Simulation summary

* LaBC(100) surface (I4mm, No. 107), film thickness 6.0 Å: r²SCAN+SOC density of states within about 0.2 eV of the Fermi level 0.333 states/eV per atom
* Pb$_{3}$SSe$_{2}$(001) surface (Immm, No. 71), film thickness 13.0 Å: DFT-r2SCAN ionization energy 4.9 eV
* ordered GeS$_{0.75}$Se$_{1.25}$(100) surface (C2, No. 5), film thickness 10.2 Å: DFT-PBEsol electron affinity 4.3 eV
* ordered WS$_{1.5}$Se$_{0.5}$ (Cm, No. 8), atomically thin sheet, 2L: PET-OMat-S+D3(BJ) (machine-learned potential) cleavage energy 0.6 J/m2
* BaSn5, (11-20) film, about 8 Å thick, with Pb for the outermost Sn: DFT-PBEsol mean distance to the nearest neighbour 3.190 Å, height between the outermost atoms 5.573 Å, distance from a replaced site to the nearest atom of the rest of the film 3.150 Å
* Li$_{2}$PdPt$_{2}$SN$_{8}$ (C2/m, No. 12): DFT-r2SCAN calculated band gap 0.0 eV
* MoSSe (P$\bar{3}$m1, No. 164), $\mathrm{Sb_{Mo}}$ defect, (0001) biaxial strain ε$_{∥}$ = -3% (ordered-cell indexing), 1 of 8 sublattice sites: DFT (LDA) calculated gap between filled and empty levels 0.000 eV
* ZrSn$_{3}$C$_{4}$ (P$\bar{4}$3m, No. 215): WC hole mass (harmonic mean over directions) 0.707 m_e
* KBiS$_{2}$, (11$\bar{2}$0)-oriented slab, ca. 10 Å thick, outermost potassium exchanged for silver: DFT (LDA) electron affinity 4.9 eV
* Ti$_{5}$Te$_{4}$ (I4/m, No. 87), neutral $\mathrm{V_{Te}}$ defect, 27-atom supercell: DFT (LDA) density of states within about 0.4 eV of the Fermi level 0.986 states/eV per atom
* NbMn(010) surface (Cmmm, No. 65), film thickness 6.7 Å: DFT-PBEsol surface energy 2.3 J/m2
* In6Ga6P9SbAs2 (Pm): PET-OMat-S (machine-learned potential) bulk modulus 60 GPa
* Li$_{2}$MnO$_{2}$(0001) surface (P$\bar{3}$m1, No. 164), film thickness 10.5 Å: DFT-PBE largest spin moment on one atom 4.374 μB
* HfTi2N3 (P-3m1), B substituting for N (next to 3 Hf and 3 Ti), 1 in 12: DFT-PBE lattice constant a 3.109 Å, lattice constant c 7.521 Å, mean distance from the doped site to its 6 nearest neighbours 2.213 Å, change in volume per atom 1.451 %
* In$_{3}$NPAs(11$\bar{2}$0) surface (P3m1, No. 156), film thickness 6.0 Å: r²SCAN+rVV10 ionization energy 5.2 eV
* ordered W$_{0.5}$Mo$_{0.5}$Si$_{2}$ (Imma, No. 74): DFT-PBEsol density of states within about 0.4 eV of the Fermi level 0.123 states/eV per atom
* hcp Al(10$\bar{1}$0) surface, film thickness 12.3 Å: DFT-PBEsol (remark: doubtful) density of states within about 0.2 eV of the Fermi level 0.427 states/eV per atom
* FeB-type TiSi (Pnma), (100) surface, 12.9 Å film: vdW-DF-C09 (remark: doubtful: it includes the strain energy of another functional's geometry) surface energy 2.9 J/m2
* Na$_{2}$LiBi$_{3}$S$_{6}$ (C2/m, No. 12): PET-OMat-S (machine-learned potential) elastic Debye temperature 244.1 K
* Mn$_{3}$Co$_{3}$Si$_{2}$ (R$\bar{3}$m, No. 166): optB86b-vdW density of states within about 0.4 eV of the Fermi level 1.100 states/eV per atom, spin polarisation near the Fermi level -4.30 %, largest spin moment on one atom 2.723 μB
* MgHf$_{2}$O$_{5}$(001) surface (Cmcm, No. 63), film thickness 15.5 Å: DFT (LDA) electron affinity 2.1 eV
* HfS$_{2}$, $\mathrm{I_{S}}$ defect in a sheet, site fraction 1/24: DFT-PBE (remark: doubtful) substitution energy 0.9 eV
* ZrPtSiGe (Pmm2, No. 25): DFT (LDA) (remark: doubtful: the cell and its end members may not have kept one structure) energy of mixing from ZrPtSi2 and ZrPtGe2 in the Pmma structure -0.710 meV/atom
* EuO, (110)-oriented slab, ca. 9 Å thick, outermost europium exchanged for yttrium: DFT-PBEsol (remark: doubtful) density of states within about 0.2 eV of the Fermi level 0.804 states/eV per atom, spin polarisation near the Fermi level 68.03 %
* Nb2Se3 (P21/m), (010) surface, 5.2 Å film: DFT-r2SCAN electron affinity 4.4 eV
* RuPdSi$_{4}$ (R$\bar{3}$m, No. 166): DFT-PBEsol density of states within about 0.2 eV of the Fermi level 0.343 states/eV per atom
* BaSrTi2O6 (P4mm), neutral O vacancy (site 1 of 4), 30-atom cell: DFT-PBEsol (remark: doubtful: the moment doesn't fit the electron count, so bands are partly filled on this k-mesh) net spin moment of the cell 0.878 μB, largest spin moment on one atom 0.126 μB
* C49 TiSi$_{2}$(001) surface (Cmcm, No. 63), film thickness 5.3 Å: DFT (LDA) density of states within about 0.2 eV of the Fermi level 0.505 states/eV per atom
* Sc$_{2}$InN$_{3}$ (P$\bar{3}$m1, No. 164), $\mathrm{Sn_{In}}$ defect, site fraction 1/8: SCAN (remark: doubtful: it includes the strain energy of another functional's geometry) substitution energy 0.8 eV
* ZrTi2C3 (P-3m1): DFT-PBE density of states within about 0.4 eV of the Fermi level 0.163 states/eV per atom
* TaNiAl2 (I-4m2): vdW-DF2 density of states within about 0.2 eV of the Fermi level 0.792 states/eV per atom, mean Fermi velocity 3.203 10⁵ m/s
* SiC(10$\bar{1}$0) surface (P6$_{3}$/mmc, No. 194), film thickness 7.5 Å: DFT-PBE mean distance to the nearest neighbour 1.997 Å, distance between the film's outermost nuclei 6.431 Å, shortest distance between two atoms 1.972 Å